We ran r²SCAN on Bi_Sn in AgCuHgS4Sn in I-4, No. 82 (substitution level 1/4) and found that its substitution energy is 1.31 eV.
We ran PBEsol on Ge substituting for As (6-fold site) in Zn4As2Se in Cmcm (1 in 8) and found that its substitution energy is 1.10 eV.
We ran HSE06 on V substituting for Cr (site 1 of 2) in MoCrC2 in P-3m1 (1 in 8) and found that its substitution energy is -1.75 eV.
We ran r2SCAN+SOC on Br_Te in TeZr7 in Fm-3m, No. 225 (substitution level 1/4) (remark: doubtful: it includes the strain energy of another functional's geometry) and found that its substitution energy is 2.07 eV.
When Pb substituting for Ag in Ag2GeS3 in Cm (1 in 12) is calculated with r²SCAN, the substitution energy is 0.37 eV.
We ran HSE06 on Y substituting for La in La2HfO5 in Cmcm (1 in 8) and found that its substitution energy is -0.37 eV.
When In_Hf in HfSe8SnZr2 in P-3m1, No. 164 (substitution level 1/4) is calculated with rVV10, the substitution energy is 3.41 eV.
When Cl_S (site 1 of 4) in S8Sn3Ta in P2/m, No. 10 (substitution level 1/16) is calculated with rVV10, the substitution energy is -0.55 eV.
When I_Te in CuSc6Te2 in P-62m, No. 189 (substitution level 1/6) is calculated with r²SCAN, the substitution energy is 1.30 eV.
When Ta_V in O4ScV in Cmcm, No. 63 (substitution level 1/6) is calculated with HSE06, the substitution energy is -0.84 eV.
When Cu_Al (6-fold site) in delta-Al3Ni2 (substitution level 1/18) is calculated with r2SCAN+rVV10 (remark: doubtful), the substitution energy is 1.69 eV.
When As_C (5-fold site) in rhombohedral Al4C3 in R-3m, No. 166 (substitution level 1/27) is calculated with HSE06, the substitution energy is 3.11 eV.